Computed values

SrCu(SeO3)2 (C2/c, #15); r2SCAN meta-GGA; rms displacement along one axis at 0 K (Sr) 0.043 Å; rms displacement along one axis at 0 K (Cu) 0.044 Å; rms displacement along one axis at 0 K (Se) 0.041 Å; rms displacement along one axis at 0 K (O) 0.064 Å
SmCrO4 (I4122); r2SCAN+U; rms displacement along one axis at 0 K (Sm) 0.031 Å; rms displacement along one axis at 0 K (Cr) 0.037 Å; rms displacement along one axis at 0 K (O) 0.061 Å
Sr2FeScO5 (Cmc21); r2SCAN+U; rms displacement along one axis at 0 K (Sr) 0.039 Å; rms displacement along one axis at 0 K (Fe) 0.039 Å; rms displacement along one axis at 0 K (Sc) 0.041 Å; rms displacement along one axis at 0 K (O) 0.057 Å
CdGa4As4Se (R3m, #160); r2SCAN meta-GGA; rms displacement along one axis at 0 K (Cd) 0.046 Å; rms displacement along one axis at 0 K (Ga) 0.043 Å; rms displacement along one axis at 0 K (As) 0.041 Å; rms displacement along one axis at 0 K (Se) 0.044 Å
ScAs3O9 (Cc, #9); r2SCAN meta-GGA; rms displacement along one axis at 0 K (Sc) 0.044 Å; rms displacement along one axis at 0 K (As) 0.038 Å; rms displacement along one axis at 0 K (O) 0.064 Å
MgInAlF6 (P312); r2SCAN meta-GGA; rms displacement along one axis at 0 K (Mg) 0.054 Å; rms displacement along one axis at 0 K (In) 0.057 Å; rms displacement along one axis at 0 K (Al) 0.049 Å; rms displacement along one axis at 0 K (F) 0.065 Å
Sr2GaAlSe5 (Cmc2_1, #36); r2SCAN+rVV10; rms displacement along one axis at 0 K (Sr) 0.045 Å; rms displacement along one axis at 0 K (Ga) 0.043 Å; rms displacement along one axis at 0 K (Al) 0.057 Å; rms displacement along one axis at 0 K (Se) 0.045 Å
Ca4Ta6O19 (I23, #197); r2SCAN meta-GGA; rms displacement along one axis at 0 K (Ca) 0.056 Å; rms displacement along one axis at 0 K (Ta) 0.032 Å; rms displacement along one axis at 0 K (O) 0.057 Å
CuAs2O6 (C2/m, #12); r2SCAN meta-GGA; rms displacement along one axis at 0 K (Cu) 0.042 Å; rms displacement along one axis at 0 K (As) 0.032 Å; rms displacement along one axis at 0 K (O) 0.050 Å
BaSnTeO6 (P312); r2SCAN meta-GGA; rms displacement along one axis at 0 K (Ba) 0.039 Å; rms displacement along one axis at 0 K (Sn) 0.032 Å; rms displacement along one axis at 0 K (Te) 0.030 Å; rms displacement along one axis at 0 K (O) 0.057 Å
H2SeO4 (P2_12_12_1, #19); r2SCAN+rVV10; rms displacement along one axis at 0 K (H) 0.134 Å; rms displacement along one axis at 0 K (Se) 0.043 Å; rms displacement along one axis at 0 K (O) 0.070 Å
KAu(IO3)4 (P1); r2SCAN meta-GGA; rms displacement along one axis at 0 K (K) 0.064 Å; rms displacement along one axis at 0 K (Au) 0.033 Å; rms displacement along one axis at 0 K (I) 0.038 Å; rms displacement along one axis at 0 K (O) 0.068 Å
BiScSe3 (R3m, #160); r2SCAN+rVV10; rms displacement along one axis at 0 K (Bi) 0.036 Å; rms displacement along one axis at 0 K (Sc) 0.048 Å; rms displacement along one axis at 0 K (Se) 0.043 Å
CuNi2IrO6 (R3); r2SCAN+U; rms displacement along one axis at 0 K (Cu) 0.039 Å; rms displacement along one axis at 0 K (Ni) 0.037 Å; rms displacement along one axis at 0 K (Ir) 0.025 Å; rms displacement along one axis at 0 K (O) 0.053 Å
SrAg(SO4)2 (P-1, #2); r2SCAN meta-GGA; rms displacement along one axis at 0 K (Ag) 0.040 Å; rms displacement along one axis at 0 K (Sr) 0.047 Å; rms displacement along one axis at 0 K (S) 0.044 Å; rms displacement along one axis at 0 K (O) 0.064 Å
SnGeSe4 (P-42c, #112); r2SCAN+rVV10; rms displacement along one axis at 0 K (Sn) 0.041 Å; rms displacement along one axis at 0 K (Ge) 0.044 Å; rms displacement along one axis at 0 K (Se) 0.050 Å
TlV3O6(SeO3)2 (P6_3, #173); r2SCAN+rVV10; rms displacement along one axis at 0 K (Tl) 0.053 Å; rms displacement along one axis at 0 K (V) 0.040 Å; rms displacement along one axis at 0 K (Se) 0.039 Å; rms displacement along one axis at 0 K (O) 0.060 Å
PtF4 (Fdd2); r2SCAN meta-GGA; rms displacement along one axis at 0 K (Pt) 0.030 Å; rms displacement along one axis at 0 K (F) 0.063 Å
Nb2Co7 (Fmmm); r2SCAN meta-GGA; rms displacement along one axis at 0 K (Nb) 0.037 Å; rms displacement along one axis at 0 K (Co) 0.041 Å
CrO(SeO4) (P-1, #2); r2SCAN meta-GGA; rms displacement along one axis at 0 K (Cr) 0.038 Å; rms displacement along one axis at 0 K (Se) 0.034 Å; rms displacement along one axis at 0 K (O) 0.060 Å
AgSb2F12 (P-1); r2SCAN+rVV10; rms displacement along one axis at 0 K (Ag) 0.042 Å; rms displacement along one axis at 0 K (Sb) 0.038 Å; rms displacement along one axis at 0 K (F) 0.070 Å
Cu2CdGeTe3S (Cm, #8); r2SCAN+rVV10; rms displacement along one axis at 0 K (Cu) 0.053 Å; rms displacement along one axis at 0 K (Cd) 0.047 Å; rms displacement along one axis at 0 K (Ge) 0.043 Å; rms displacement along one axis at 0 K (Te) 0.040 Å; rms displacement along one axis at 0 K (S) 0.052 Å
Cd2TeSe (P3m1, #156); r2SCAN+rVV10; rms displacement along one axis at 0 K (Cd) 0.049 Å; rms displacement along one axis at 0 K (Te) 0.044 Å; rms displacement along one axis at 0 K (Se) 0.047 Å
AuGaS2 (Cc, #9); r2SCAN meta-GGA; rms displacement along one axis at 0 K (Au) 0.040 Å; rms displacement along one axis at 0 K (Ga) 0.045 Å; rms displacement along one axis at 0 K (S) 0.052 Å